DFT results

InGa2Al3P6 in Pm (+1.5% biaxial strain in the (010) plane) was studied in GLLB-SC (remark: doubtful), where its conduction-band effective mass equals 0.40 m_e.
Within PBEsol, LaPb2TaO6 in C2/m (-1.2% biaxial strain in the (001) plane) is found to have a conduction-band effective mass of 0.36 m_e.
tetragonal rutile SnO2 (+1% biaxial strain in the (001) plane) was studied in PBE, where its conduction-band effective mass equals 0.16 m_e. Experimentally, unstrained SnO2 (P42/mnm) has an electron mass of 0.3 m_e (density-of-states).
Within revPBE+D3, ordered BiSbS1.5Se1.5 in R3m, no. 160 (+0.5% uniaxial strain along [1-100]) is found to have a conduction-band effective mass of 0.20 m_e.
Within r2SCAN, ordered LiGa0.5Al0.5O2 in C2/m, no. 12 is found to have a conduction-band effective mass of 0.49 m_e.
Within PBE+D3(BJ), ReMo2TaS8 in Pmm2, no. 25 (+1% biaxial strain in the (010) plane) (remark: doubtful) is found to have a conduction-band effective mass of 0.67 m_e.
beta-Y2Si2O7 in C2/m was studied in r2SCAN, where its conduction-band effective mass equals 0.55 m_e.
Within PBEsol, BiLi6KO6 in R-3m, no. 166 is found to have a conduction-band effective mass of 0.49 m_e.
Within PBEsol, GeSi2N4 in P2_1/m, no. 11 (-1% biaxial strain in the (001) plane) (remark: doubtful) is found to have a conduction-band effective mass of 0.44 m_e.
MgSnZn2O4 in P-42m (+1.6% uniaxial strain along [001]) was studied in mBJ, where its conduction-band effective mass equals 0.59 m_e.
Al4GaInP6 in C222, no. 21 (-1.5% uniaxial strain along [010]) was studied in GLLB-SC, where its conduction-band effective mass equals 0.37 m_e.
Within LDA, Cs2PbSnI6 in Pmc21 (+1.5% biaxial strain in the (001) plane, other dimensions held) is found to have a conduction-band effective mass of 0.47 m_e.